DFT results

| crystal | symmetry | system | theory | result |
|---|---|---|---|---|
| alpha-zirconium | - | (0001)-oriented surface, 10.3-Å-thick slab | DFT (PBE) | mean nearest-neighbour distance 3.051 angstrom; film thickness (nucleus to nucleus) 7.525 angstrom; smallest interatomic separation 3.051 angstrom |
| monoclinic CoFe | P2/c | (001)-oriented surface, 3.4-Å-thick slab | DFT (PBEsol) | magnetic moment per atom 2.31 Bohr magnetons per atom |
| InGa4P5 | Imm2 | (100) surface, 4.0 Å film | DFT (PBE) | VBM depth below vacuum 5.57 eV |
| omega-tungsten diboride | - | point defect O_{B} (site 3 of 3), O doping level: 4.17% | DFT (PBEsol) | average DOS within approximately ±0.4 eV of the Fermi level 0.301 states/eV per atom |